First-principles data

| Compound | Space group | lab value | Theory | Formation energy [eV per atom] |
|---|---|---|---|---|
| CaGeTe2 | Pm | - | r²SCAN+rVV10 | -1.0 |
| chalcopyrite GaAs0.5P0.5 | - | - | r2SCAN | -0.5 |
| tricalcium arsenate | P21/c | Ca3(AsO4)2 (R3c): formation enthalpy = -3298.7 kJ/mol, or -2.6299 eV/atom (single crystal, 298 K) | r²SCAN+rVV10 | -2.5 |
| Gd7Pt2Te2 (gadolinium platinum telluride) | Imm2 | - | r2SCAN | -1.1 |
| TiSn3O8 | Immm | - | HSE06 | -2.0 |
| MgZn2Se3 (magnesium zinc selenide) | Cc | - | r2SCAN | -1.0 |